orthorhombic BiCaNaO4 (010) surface (Pnma)
functional: DFT (r2SCAN)
surface energy per unit area: 1.01 J/m²

cubic ReMoMn6N8 (211) surface (F-43m)
functional: DFT (r2SCAN)
surface energy per unit area: 1.55 J/m²

tetragonal Ni5FeGe2 (103) surface (I4_1/amd)
functional: DFT (r2SCAN)
surface energy per unit area: 1.66 J/m²

HfFeGaH (P4/nmm), (001) surface
functional: DFT (PBEsol)
surface energy per unit area: 1.74 J/m²

trigonal Na3PbTi2C6N12 (11-20) surface (P-31m)
functional: DFT (r2SCAN)
surface energy per unit area: 0.23 J/m²

tetragonal Ba2Sb (101) surface (I4/mmm)
functional: r2SCAN+rVV10
surface energy per unit area: 0.52 J/m²

tetragonal Pd3CoS4 (111) surface (P4_2/m)
functional: DFT (PBEsol)
surface energy per unit area: 0.76 J/m²

hexagonal FeMn3NbHf (10-12) surface (P6_3mc)
functional: DFT (r2SCAN)
surface energy per unit area: 2.41 J/m²

SrPd2Bi (Pmmn), (001) surface
functional: r2SCAN+rVV10
surface energy per unit area: 0.71 J/m²

orthorhombic CoCrErSi2 (310) surface (Cmme)
functional: DFT (r2SCAN)
surface energy per unit area: 1.76 J/m²

tetragonal In4Pd3MnTi8 (001) surface (P4/mmm)
functional: DFT (r2SCAN)
surface energy per unit area: 1.34 J/m²

orthorhombic Mo4NH2 (010) surface (Pbam)
functional: DFT (r2SCAN)
surface energy per unit area: 2.50 J/m²

tetragonal CoMn2Si (113) surface (P4/nmm)
functional: DFT (r2SCAN)
surface energy per unit area: 1.89 J/m²

trigonal Al4Cr4V3Nb (11-21) surface (P-3m1)
functional: DFT (r2SCAN)
surface energy per unit area: 2.26 J/m²

orthorhombic AlCo5Si2 (001) surface (Immm)
functional: DFT (PBEsol)
surface energy per unit area: 1.98 J/m²

monoclinic Zr3P6O17F8 (001) surface (P2_1/m)
functional: r2SCAN+rVV10
surface energy per unit area: 0.09 J/m²

Ni4Pd (Immm), (013) surface
functional: r2SCAN+rVV10
surface energy per unit area: 2.41 J/m²

tetragonal CoCa4N4 (100) surface (I4/m)
functional: DFT (r2SCAN)
remark: perhaps lowered by a distortion
surface energy per unit area: 0.40 J/m²

tetragonal Nb8TiCrO7 (100) surface (P4/mmm), non-spin-polarized
functional: DFT (PBEsol)
surface energy per unit area: 1.88 J/m²

rhombohedral Fe6Mn2Ta (01-12) surface (R-3)
functional: DFT (r2SCAN)
surface energy per unit area: 2.26 J/m²

Ba4Au2BiSb (P4/mmm), (112) surface
functional: r2SCAN+rVV10
surface energy per unit area: 0.61 J/m²

orthorhombic Mn2B (130) surface
functional: DFT (r2SCAN)
surface energy per unit area: 2.64 J/m²

BeV2O6 (P3212), (2-1-11) surface
functional: DFT (r2SCAN)
surface energy per unit area: 0.72 J/m²

hexagonal Fe11Nb6Zr2 (10-10) surface (P-6m2)
functional: DFT (r2SCAN)
surface energy per unit area: 2.51 J/m²

cubic BiAuBa2 (331) surface (Fm-3m)
functional: r2SCAN+rVV10
surface energy per unit area: 0.60 J/m²

Y2ScBi2Te (P63/mmc), (10-11) surface
functional: DFT (r2SCAN)
surface energy per unit area: 0.76 J/m²

hexagonal Hg3BiSe3SBr (0001) surface (P6_3mc), different surface termination
functional: r2SCAN+rVV10
remark: may be polar
surface energy per unit area: 0.34 J/m²

monoclinic VTi3Li2N6 (10-1) surface (C2/m)
functional: DFT (PBEsol)
surface energy per unit area: 1.03 J/m²

monoclinic SnBiAg2O6 (001) surface (C2)
functional: DFT (r2SCAN)
surface energy per unit area: 0.09 J/m²

monoclinic MnTaLu2C3 (001) surface (Cm)
functional: DFT (r2SCAN)
surface energy per unit area: 1.86 J/m²

Nb3CrMn2AlSi2 (Amm2), (011) surface
functional: DFT (r2SCAN)
surface energy per unit area: 2.27 J/m²

tetragonal Co2ScLaC2 (001) surface (P-4m2), different surface termination, without spin polarization
functional: DFT (PBEsol)
surface energy per unit area: 2.01 J/m²